First-principles data

r2SCAN+rVV10 predicts that the (015) surface of AgSbSe2 (space group Pnma) has an E_surf of 0.34 J m⁻². r2SCAN meta-GGA predicts that Ti3Ru4Si (space group R-3m) has a mass density of 8.63 g/cm^3, an energy above the convex hull of competing phases of 13 meV/atom, a cohesive energy of 6.38 eV/atom and a DOS at the Fermi level of 0.05 per eV per atom. r2SCAN meta-GGA gives triclinic Ba7Zn8W(CO3)8F16 (space group P1) (remark: the magnetic order is undecided) a magnetization M of 0.06 μB/atom. r2SCAN meta-GGA gives HfCuGe (space group I4/mmm) a bulk modulus B of 148 GPa. DFT (PBEsol) predicts that cubic HfNi4Au (space group F-43m) has a bulk modulus B of 216 GPa. r2SCAN+rVV10 predicts that tetragonal LiSn3Te4 (space group I4/mmm) has a mass density of 6.12 g/cm^3, an energy above the convex hull of competing phases of 13 meV/atom, a cohesive energy of 3.18 eV/atom and a DOS at the Fermi level of 0.49 per eV per atom. r2SCAN+U predicts that monoclinic Pb3Fe10SnO20 (space group C2/m) has a cell volume per atom of 13.9 Å^3/atom. HSEsol predicts that YInS3 (space group P21/m) has a cell volume per atom of 27.0 Å^3/atom. r2SCAN meta-GGA predicts that pyrochlore Sm2Zr2O7(111) (remark: may be polar) has an E_surf of 1.63 J m⁻². r2SCAN meta-GGA gives the (101) surface of Ti8Si (space group I4/mmm) a work function Φ of 4.06 eV. r2SCAN meta-GGA gives quaternary Heusler MnCoNiSn an E_form of the lowest-energy stoichiometric antisite pair of 0.06 eV. r2SCAN+rVV10 gives interstitial C in GeAsTe2 (space group P4/mmm) (remark: sensitive to the k-mesh) a C binding energy (one added atom) of -2.20 eV. r2SCAN meta-GGA gives the (112) surface of HgZn16Be15Te32 (space group I-4m2) an E_surf of 0.66 J m⁻². r2SCAN+U gives the (010) surface of K2Mn3F8 (space group Cmmm) an ionisation energy of 5.02 eV. r2SCAN meta-GGA gives orthorhombic Hf2Ga3Al (space group Cmmm) a cell volume per atom of 17.2 Å^3/atom. r2SCAN+U gives the (001) surface of ZnMnSnO4 (space group P4122) an E_surf of 1.14 J m⁻².